First-principles data

HSE06+SOC predicts that n-type carriers in ZnInF₃ in Cmcm has a Seebeck coefficient α for a doping density of 1e+18/cm³ at 900 K of -57 μV K⁻¹, a Seebeck coefficient α for a doping density of 1e+19/cm³ at 900 K of -317 μV K⁻¹, a Seebeck coefficient α for a doping density of 1e+20/cm³ at 900 K of -291 μV K⁻¹ and a Seebeck coefficient α for a doping density of 1e+21/cm³ at 900 K of -81 μV K⁻¹.

r²SCAN+SOC gives holes in the valence band of ZnSe₂O₅ in Pbcn a Seebeck coefficient α for a doping density of 1e+18/cm³ at 900 K of 702 μV K⁻¹, a Seebeck coefficient α for a doping density of 1e+19/cm³ at 900 K of 504 μV K⁻¹, a Seebeck coefficient α for a doping density of 1e+20/cm³ at 900 K of 307 μV K⁻¹ and a Seebeck coefficient α for a doping density of 1e+21/cm³ at 900 K of 124 μV K⁻¹.

HSE06+SOC gives holes in the valence band of BaAgTeF in P4/nmm a Seebeck coefficient α for a doping density of 1e+18/cm³ at 900 K of 603 μV K⁻¹, a Seebeck coefficient α for a doping density of 1e+19/cm³ at 900 K of 405 μV K⁻¹, a Seebeck coefficient α for a doping density of 1e+20/cm³ at 900 K of 213 μV K⁻¹ and a Seebeck coefficient α for a doping density of 1e+21/cm³ at 900 K of 83 μV K⁻¹.

r²SCAN+SOC predicts that holes in the valence band of Ti₃Pd₄Sb₄ in I-42m (remark: The undoped crystal's own electrons and holes change the coefficient by 10 μV/K or more up to 10¹⁸ per cm³ at 600 K and up to 10¹⁹ at 900 K, and the second set's often at heavier doping and lower temperature too. Those values hang on the gap, and on giving electrons and holes the same relaxation time) has a Seebeck coefficient α for a doping density of 1e+18/cm³ at 900 K of 124 μV K⁻¹, a Seebeck coefficient α for a doping density of 1e+19/cm³ at 900 K of 324 μV K⁻¹, a Seebeck coefficient α for a doping density of 1e+20/cm³ at 900 K of 380 μV K⁻¹ and a Seebeck coefficient α for a doping density of 1e+21/cm³ at 900 K of 196 μV K⁻¹.

r²SCAN+SOC predicts that electrons in D024 HfPd3 in P63/mmc (remark: The undoped crystal's own electrons and holes change the coefficient by 10 μV/K or more up to 10²¹ per cm³ at 300 K, up to 10²¹ at 600 K and up to 10²¹ at 900 K, and the second set's often at heavier doping and lower temperature too. Those values, of which some even have their sign reversed, hang on the overlap, and on giving electrons and holes the same relaxation time. HSE06 gives these bands no gap) has a Seebeck coefficient α for a doping density of 1e+18/cm³ at 900 K of 7 μV K⁻¹, a Seebeck coefficient α for a doping density of 1e+19/cm³ at 900 K of 7 μV K⁻¹, a Seebeck coefficient α for a doping density of 1e+20/cm³ at 900 K of 7 μV K⁻¹ and a Seebeck coefficient α for a doping density of 1e+21/cm³ at 900 K of 8 μV K⁻¹.

HSE06+SOC gives n-type carriers in Th₃P₄ in I-43d a Seebeck coefficient α for a doping density of 1e+18/cm³ at 900 K of -140 μV K⁻¹, a Seebeck coefficient α for a doping density of 1e+19/cm³ at 900 K of -275 μV K⁻¹, a Seebeck coefficient α for a doping density of 1e+20/cm³ at 900 K of -170 μV K⁻¹ and a Seebeck coefficient α for a doping density of 1e+21/cm³ at 900 K of -81 μV K⁻¹.

HSE06+SOC predicts that holes in the valence band of Ag₅(PO₄)Se in P4/nmm has a Seebeck coefficient α for a doping density of 1e+18/cm³ at 900 K of 717 μV K⁻¹, a Seebeck coefficient α for a doping density of 1e+19/cm³ at 900 K of 520 μV K⁻¹, a Seebeck coefficient α for a doping density of 1e+20/cm³ at 900 K of 324 μV K⁻¹ and a Seebeck coefficient α for a doping density of 1e+21/cm³ at 900 K of 143 μV K⁻¹.

HSE06+SOC predicts that holes in the valence band of Y₂CdGe₂ in P4/mbm has a Seebeck coefficient α for a doping density of 1e+18/cm³ at 900 K of 4 μV K⁻¹, a Seebeck coefficient α for a doping density of 1e+19/cm³ at 900 K of 4 μV K⁻¹, a Seebeck coefficient α for a doping density of 1e+20/cm³ at 900 K of 4 μV K⁻¹ and a Seebeck coefficient α for a doping density of 1e+21/cm³ at 900 K of 7 μV K⁻¹.

r²SCAN+SOC gives n-type carriers in YBO₂Se in Cmc2₁ a Seebeck coefficient α for a doping density of 1e+18/cm³ at 900 K of -738 μV K⁻¹, a Seebeck coefficient α for a doping density of 1e+19/cm³ at 900 K of -539 μV K⁻¹, a Seebeck coefficient α for a doping density of 1e+20/cm³ at 900 K of -342 μV K⁻¹ and a Seebeck coefficient α for a doping density of 1e+21/cm³ at 900 K of -157 μV K⁻¹.

HSE06+SOC gives holes in the valence band of MgZrN₂ in R-3m a Seebeck coefficient α for a doping density of 1e+18/cm³ at 900 K of 762 μV K⁻¹, a Seebeck coefficient α for a doping density of 1e+19/cm³ at 900 K of 564 μV K⁻¹, a Seebeck coefficient α for a doping density of 1e+20/cm³ at 900 K of 367 μV K⁻¹ and a Seebeck coefficient α for a doping density of 1e+21/cm³ at 900 K of 179 μV K⁻¹.

HSE06+SOC gives n-type carriers in SrYCuTe₂S in Cmcm a Seebeck coefficient α for a doping density of 1e+18/cm³ at 900 K of -530 μV K⁻¹, a Seebeck coefficient α for a doping density of 1e+19/cm³ at 900 K of -340 μV K⁻¹ and a Seebeck coefficient α for a doping density of 1e+20/cm³ at 900 K of -159 μV K⁻¹.

HSE06+SOC predicts that holes in MgHgTe2 in P-4m2 has a Seebeck coefficient α for a doping density of 1e+18/cm³ at 900 K of 639 μV K⁻¹, a Seebeck coefficient α for a doping density of 1e+19/cm³ at 900 K of 444 μV K⁻¹, a Seebeck coefficient α for a doping density of 1e+20/cm³ at 900 K of 252 μV K⁻¹ and a Seebeck coefficient α for a doping density of 1e+21/cm³ at 900 K of 103 μV K⁻¹.

HSE06+SOC gives n-type carriers in BaAg₂TiS₄ in I222 a Seebeck coefficient α for a doping density of 1e+18/cm³ at 900 K of -718 μV K⁻¹, a Seebeck coefficient α for a doping density of 1e+19/cm³ at 900 K of -532 μV K⁻¹, a Seebeck coefficient α for a doping density of 1e+20/cm³ at 900 K of -337 μV K⁻¹ and a Seebeck coefficient α for a doping density of 1e+21/cm³ at 900 K of -165 μV K⁻¹.

r²SCAN+SOC gives holes in the valence band of shortite Na₂Ca₂(CO₃)₃ a Seebeck coefficient α for a doping density of 1e+18/cm³ at 900 K of 776 μV K⁻¹, a Seebeck coefficient α for a doping density of 1e+19/cm³ at 900 K of 577 μV K⁻¹, a Seebeck coefficient α for a doping density of 1e+20/cm³ at 900 K of 379 μV K⁻¹ and a Seebeck coefficient α for a doping density of 1e+21/cm³ at 900 K of 185 μV K⁻¹.

HSE06+SOC predicts that n-type carriers in KSnAs in P6₃mc has a Seebeck coefficient α for a doping density of 1e+18/cm³ at 900 K of -533 μV K⁻¹, a Seebeck coefficient α for a doping density of 1e+19/cm³ at 900 K of -365 μV K⁻¹, a Seebeck coefficient α for a doping density of 1e+20/cm³ at 900 K of -231 μV K⁻¹ and a Seebeck coefficient α for a doping density of 1e+21/cm³ at 900 K of -105 μV K⁻¹.

HSE06+SOC gives holes in the valence band of BiTeS in C2/m a Seebeck coefficient α for a doping density of 1e+18/cm³ at 900 K of -140 μV K⁻¹, a Seebeck coefficient α for a doping density of 1e+19/cm³ at 900 K of -134 μV K⁻¹, a Seebeck coefficient α for a doping density of 1e+20/cm³ at 900 K of -47 μV K⁻¹ and a Seebeck coefficient α for a doping density of 1e+21/cm³ at 900 K of 68 μV K⁻¹.

r²SCAN+SOC predicts that n-type carriers in NaP₁₅ in P-1 has a Seebeck coefficient α for a doping density of 1e+18/cm³ at 900 K of -698 μV K⁻¹, a Seebeck coefficient α for a doping density of 1e+19/cm³ at 900 K of -501 μV K⁻¹, a Seebeck coefficient α for a doping density of 1e+20/cm³ at 900 K of -305 μV K⁻¹ and a Seebeck coefficient α for a doping density of 1e+21/cm³ at 900 K of -131 μV K⁻¹.

HSE06+SOC gives n-type carriers in Ca₃Pb in Pm-3m a Seebeck coefficient α for a doping density of 1e+18/cm³ at 900 K of -57 μV K⁻¹, a Seebeck coefficient α for a doping density of 1e+19/cm³ at 900 K of -58 μV K⁻¹, a Seebeck coefficient α for a doping density of 1e+20/cm³ at 900 K of -68 μV K⁻¹ and a Seebeck coefficient α for a doping density of 1e+21/cm³ at 900 K of -60 μV K⁻¹.

HSE06+SOC predicts that holes in the valence band of spinel Sn₃N₄ has a Seebeck coefficient α for a doping density of 1e+18/cm³ at 900 K of 894 μV K⁻¹, a Seebeck coefficient α for a doping density of 1e+19/cm³ at 900 K of 697 μV K⁻¹, a Seebeck coefficient α for a doping density of 1e+20/cm³ at 900 K of 498 μV K⁻¹ and a Seebeck coefficient α for a doping density of 1e+21/cm³ at 900 K of 299 μV K⁻¹.

HSE06+SOC gives electrons in CsBaPS4 in Pnma a Seebeck coefficient α for a doping density of 1e+18/cm³ at 900 K of -586 μV K⁻¹, a Seebeck coefficient α for a doping density of 1e+19/cm³ at 900 K of -389 μV K⁻¹, a Seebeck coefficient α for a doping density of 1e+20/cm³ at 900 K of -200 μV K⁻¹ and a Seebeck coefficient α for a doping density of 1e+21/cm³ at 900 K of -70 μV K⁻¹.

r²SCAN+SOC gives electrons in SeO2 in P42/mbc a Seebeck coefficient α for a doping density of 1e+18/cm³ at 900 K of -754 μV K⁻¹, a Seebeck coefficient α for a doping density of 1e+19/cm³ at 900 K of -556 μV K⁻¹, a Seebeck coefficient α for a doping density of 1e+20/cm³ at 900 K of -359 μV K⁻¹ and a Seebeck coefficient α for a doping density of 1e+21/cm³ at 900 K of -180 μV K⁻¹.

HSE06+SOC gives n-type carriers in BiAlS₃ in P2₁/c a Seebeck coefficient α for a doping density of 1e+18/cm³ at 900 K of -747 μV K⁻¹, a Seebeck coefficient α for a doping density of 1e+19/cm³ at 900 K of -548 μV K⁻¹, a Seebeck coefficient α for a doping density of 1e+20/cm³ at 900 K of -350 μV K⁻¹ and a Seebeck coefficient α for a doping density of 1e+21/cm³ at 900 K of -151 μV K⁻¹.

r²SCAN+SOC gives n-type carriers in K₄Be₃O₅ in C2/c a Seebeck coefficient α for a doping density of 1e+18/cm³ at 900 K of -552 μV K⁻¹, a Seebeck coefficient α for a doping density of 1e+19/cm³ at 900 K of -355 μV K⁻¹ and a Seebeck coefficient α for a doping density of 1e+20/cm³ at 900 K of -172 μV K⁻¹.

r²SCAN+SOC predicts that holes in the valence band of Y₄SnTe₄ in C2/m (remark: The undoped crystal's own electrons and holes change the coefficient by 10 μV/K or more up to 10²⁰ per cm³ at 300 K, up to 10²⁰ at 600 K and up to 10²⁰ at 900 K, and the second set's often at heavier doping and lower temperature too. Those values, of which some even have their sign reversed, hang on the overlap, and on giving electrons and holes the same relaxation time. r2SCAN can close a real gap. HSE06 gives these bands no gap) has a Seebeck coefficient α for a doping density of 1e+18/cm³ at 900 K of -51 μV K⁻¹, a Seebeck coefficient α for a doping density of 1e+19/cm³ at 900 K of -50 μV K⁻¹, a Seebeck coefficient α for a doping density of 1e+20/cm³ at 900 K of -30 μV K⁻¹ and a Seebeck coefficient α for a doping density of 1e+21/cm³ at 900 K of 46 μV K⁻¹.